DFT results

Q: What does r2SCAN give for ZnBeSe2 (Pmc2_1, No. 26)?
A: The strongest Raman line is 195 cm-1, the strongest Raman line percent of area is 34, the strongest Raman line efficiency is 180 ×10⁻⁹ per cm per sr, the total Raman efficiency is 520 ×10⁻⁹ per cm per sr and the mean electronic permittivity is 5.94.

Task: estimate the r²SCAN+rVV10 and r²SCAN result for C11H10Cl2N4OZn (Fdd2, No. 43).
Answer: strongest Raman line 72 cm-1, strongest Raman line percent of area 11, strongest Raman line efficiency 130 ×10⁻⁹ per cm per sr, total Raman efficiency 1200 ×10⁻⁹ per cm per sr and mean electronic permittivity 2.74

Task: estimate the r2SCAN result for KCa2(HPO4)(H2PO4)3·2H2O (P1, No. 1).
Answer: strongest Raman line 2577 cm-1, strongest Raman line percent of area 8, strongest Raman line efficiency 20 ×10⁻⁹ per cm per sr, total Raman efficiency 250 ×10⁻⁹ per cm per sr and mean electronic permittivity 2.39

Task: estimate the r2SCAN result for La2Zr2O7 (Cmc2_1, No. 36).
Answer: strongest Raman line 348 cm-1, strongest Raman line percent of area 12, strongest Raman line efficiency 76 ×10⁻⁹ per cm per sr, total Raman efficiency 620 ×10⁻⁹ per cm per sr and mean electronic permittivity 4.41

Q: What does r2SCAN give for Bi2MgTiO6 (P1)?
A: The strongest Raman line is 56 cm-1, the strongest Raman line percent of area is 21, the strongest Raman line efficiency is 800 ×10⁻⁹ per cm per sr, the total Raman efficiency is 3800 ×10⁻⁹ per cm per sr and the mean electronic permittivity is 4.96.

Q: What does r2SCAN give for CaSO4 (P6222)?
A: The strongest Raman line is 1021 cm-1, the strongest Raman line percent of area is 49, the strongest Raman line efficiency is 68 ×10⁻⁹ per cm per sr, the total Raman efficiency is 140 ×10⁻⁹ per cm per sr and the mean electronic permittivity is 2.34.
When CaSO4 (anhydrite, Cmcm) is measured, the electronic permittivity is 2.5 (polycrystal, at optical frequencies).

Task: estimate the r2SCAN result for Sr6SnO8 (Fm-3m, No. 225).
Answer: strongest Raman line 505 cm-1, strongest Raman line percent of area 67, strongest Raman line efficiency 39 ×10⁻⁹ per cm per sr, total Raman efficiency 58 ×10⁻⁹ per cm per sr and mean electronic permittivity 3.35

Task: estimate the r2SCAN result for full-Heusler Pd2TiSn.
Answer: strongest Raman line 88 cm-1

Q: What does r2SCAN give for Ba2LaInO5 (Cmc2_1, No. 36)?
A: The strongest Raman line is 523 cm-1, the strongest Raman line percent of area is 11, the strongest Raman line efficiency is 38 ×10⁻⁹ per cm per sr, the total Raman efficiency is 350 ×10⁻⁹ per cm per sr and the mean electronic permittivity is 4.15.

Task: estimate the r2SCAN result for BaCu2SiSeS3 (P1, No. 1).
Answer: strongest Raman line 342 cm-1, strongest Raman line percent of area 32, strongest Raman line efficiency 840 ×10⁻⁹ per cm per sr, total Raman efficiency 2700 ×10⁻⁹ per cm per sr and mean electronic permittivity 5.78

Task: estimate the r2SCAN result for MgGeN2 (I-42d, No. 122).
Answer: strongest Raman line 604 cm-1, strongest Raman line percent of area 65, strongest Raman line efficiency 180 ×10⁻⁹ per cm per sr, total Raman efficiency 280 ×10⁻⁹ per cm per sr and mean electronic permittivity 4.72

Q: What does r2SCAN give for Zn2Si2AsP3 (C2)?
A: The strongest Raman line is 331 cm-1, the strongest Raman line percent of area is 18, the strongest Raman line efficiency is 430 ×10⁻⁹ per cm per sr, the total Raman efficiency is 2400 ×10⁻⁹ per cm per sr and the mean electronic permittivity is 9.84.

Q: What does r2SCAN give for Na2ZnSiO4 (Pna2_1, No. 33)?
A: The strongest Raman line is 385 cm-1, the strongest Raman line percent of area is 29, the strongest Raman line efficiency is 21 ×10⁻⁹ per cm per sr, the total Raman efficiency is 72 ×10⁻⁹ per cm per sr and the mean electronic permittivity is 2.63.

Q: What does r²SCAN+rVV10 and r²SCAN give for AuInTe2 (I-42m, No. 121)?
A: The strongest Raman line is 114 cm-1, the strongest Raman line percent of area is 37, the strongest Raman line efficiency is 9700 ×10⁻⁹ per cm per sr, the total Raman efficiency is 26000 ×10⁻⁹ per cm per sr and the mean electronic permittivity is 8.61.

Q: What does r2SCAN give for Ca2ZnN2 (I4/mmm)?
A: The strongest Raman line is 690 cm-1, the strongest Raman line percent of area is 73, the strongest Raman line efficiency is 1500 ×10⁻⁹ per cm per sr, the total Raman efficiency is 2000 ×10⁻⁹ per cm per sr and the mean electronic permittivity is 5.73.

Q: What does r2SCAN give for K2HAsO4·6H2O (Cc, No. 9)?
A: The strongest Raman line is 3014 cm-1, the strongest Raman line percent of area is 7, the strongest Raman line efficiency is 21 ×10⁻⁹ per cm per sr, the total Raman efficiency is 300 ×10⁻⁹ per cm per sr and the mean electronic permittivity is 2.18.

Task: estimate the r2SCAN result for MgSb2O6 (P42/mnm).
Answer: strongest Raman line 530 cm-1, strongest Raman line percent of area 46, strongest Raman line efficiency 180 ×10⁻⁹ per cm per sr, total Raman efficiency 400 ×10⁻⁹ per cm per sr and mean electronic permittivity 3.82

Q: What does r2SCAN give for Rb2PtF6 (P-3m1, No. 164)?
A: The strongest Raman line is 586 cm-1, the strongest Raman line percent of area is 36, the strongest Raman line efficiency is 100 ×10⁻⁹ per cm per sr, the total Raman efficiency is 290 ×10⁻⁹ per cm per sr and the mean electronic permittivity is 2.37.

Task: estimate the r2SCAN result for Ca3(BO3)As (P6_3/mmc, No. 194).
Answer: strongest Raman line 282 cm-1, strongest Raman line percent of area 67, strongest Raman line efficiency 120 ×10⁻⁹ per cm per sr, total Raman efficiency 180 ×10⁻⁹ per cm per sr and mean electronic permittivity 4.75

Q: What does r²SCAN+rVV10 and r²SCAN give for AlPSe2S2 (P222, No. 16)?
A: The strongest Raman line is 241 cm-1, the strongest Raman line percent of area is 30, the strongest Raman line efficiency is 820 ×10⁻⁹ per cm per sr, the total Raman efficiency is 2700 ×10⁻⁹ per cm per sr and the mean electronic permittivity is 4.28.

Q: What does r2SCAN give for ZnO (P63mc)?
A: The strongest Raman line is 69 cm-1, the strongest Raman line percent of area is 46, the strongest Raman line efficiency is 33 ×10⁻⁹ per cm per sr, the total Raman efficiency is 72 ×10⁻⁹ per cm per sr and the mean electronic permittivity is 4.44.
When ZnO (wurtzite, P63mc) is measured, the electronic permittivity is 4 (averaged).

Task: estimate the r2SCAN result for Be4Te3Se (P-4m2, No. 115).
Answer: strongest Raman line 470 cm-1, strongest Raman line percent of area 49, strongest Raman line efficiency 360 ×10⁻⁹ per cm per sr, total Raman efficiency 730 ×10⁻⁹ per cm per sr and mean electronic permittivity 6.60

Q: What does r²SCAN+rVV10 and r²SCAN give for CdZnSe2 (Pmn2_1, No. 31)?
A: The strongest Raman line is 136 cm-1, the strongest Raman line percent of area is 46, the strongest Raman line efficiency is 170 ×10⁻⁹ per cm per sr, the total Raman efficiency is 370 ×10⁻⁹ per cm per sr and the mean electronic permittivity is 6.39.

Q: What does r2SCAN give for LaGaOS2 (Pca2_1, No. 29)?
A: The strongest Raman line is 225 cm-1, the strongest Raman line percent of area is 38, the strongest Raman line efficiency is 750 ×10⁻⁹ per cm per sr, the total Raman efficiency is 2000 ×10⁻⁹ per cm per sr and the mean electronic permittivity is 5.41.

Task: estimate the r2SCAN result for kukharenkoite-(La) (Ba2La(CO3)3F).
Answer: strongest Raman line 254 cm-1, strongest Raman line percent of area 12, strongest Raman line efficiency 27 ×10⁻⁹ per cm per sr, total Raman efficiency 220 ×10⁻⁹ per cm per sr and mean electronic permittivity 2.93

Task: estimate the r2SCAN result for Sc4Zr3O12 (P1, No. 1).
Answer: strongest Raman line 493 cm-1, strongest Raman line percent of area 5, strongest Raman line efficiency 27 ×10⁻⁹ per cm per sr, total Raman efficiency 610 ×10⁻⁹ per cm per sr and mean electronic permittivity 4.61

Q: What does r2SCAN give for AgSiBO4 (I-4, No. 82)?
A: The strongest Raman line is 391 cm-1, the strongest Raman line percent of area is 39, the strongest Raman line efficiency is 29 ×10⁻⁹ per cm per sr, the total Raman efficiency is 75 ×10⁻⁹ per cm per sr and the mean electronic permittivity is 3.02.

Task: estimate the r2SCAN result for Ba3Bi2TeO9 (P-3c1, No. 165).
Answer: strongest Raman line 657 cm-1, strongest Raman line percent of area 53, strongest Raman line efficiency 2100 ×10⁻⁹ per cm per sr, total Raman efficiency 4000 ×10⁻⁹ per cm per sr and mean electronic permittivity 5.01

Task: estimate the r2SCAN result for CaF2 (Fm-3m).
Answer: strongest Raman line 328 cm-1, strongest Raman line percent of area 100, strongest Raman line efficiency 14 ×10⁻⁹ per cm per sr, total Raman efficiency 14 ×10⁻⁹ per cm per sr and mean electronic permittivity 2.19
When it is measured, the electronic permittivity is 2.04.

Q: What does r²SCAN+rVV10 and r²SCAN give for SnF4 (I4/mmm, No. 139)?
A: The strongest Raman line is 599 cm-1, the strongest Raman line percent of area is 79, the strongest Raman line efficiency is 95 ×10⁻⁹ per cm per sr, the total Raman efficiency is 120 ×10⁻⁹ per cm per sr and the mean electronic permittivity is 2.37.

Q: What does r2SCAN give for Sr3Ga3SbSi2O14 (P321, No. 150)?
A: The strongest Raman line is 557 cm-1, the strongest Raman line percent of area is 36, the strongest Raman line efficiency is 59 ×10⁻⁹ per cm per sr, the total Raman efficiency is 160 ×10⁻⁹ per cm per sr and the mean electronic permittivity is 3.10.

Task: estimate the r²SCAN+rVV10 and r²SCAN result for Zn4TeSe3 (P-43m, No. 215).
Answer: strongest Raman line 202 cm-1, strongest Raman line percent of area 80, strongest Raman line efficiency 160 ×10⁻⁹ per cm per sr, total Raman efficiency 200 ×10⁻⁹ per cm per sr and mean electronic permittivity 6.81